DFT results

At the r²SCAN level, a Zn atom (with a share of the trapped electrons; neighbours O at 1.93, 2.05 and 2.25 Å; nearest metal Zn at 2.44 Å; 1.53 Å from the defect) at an O vacancy (charge 0; the missing O was bonded to 1 In and 3 Zn; nearest metals Zn at 1.5 Å, Zn at 2.0 Å, Zn at 2.4 Å, In at 2.5 Å and Zn at 3.1 Å) in a-In-Zn-O (cation ratio In:Zn = 1:5) (remark: not checked against measurements; a learned potential made the glass; with the core hole its sign may differ) shows a Zn 1s XPS binding energy shift (initial-state approximation) referenced to the mean of all Zn sites in the defect-free film of 0.87 eV and a ΔEB(Zn 1s, initial state) with respect to the same site in the defect-free cell of 0.99 eV.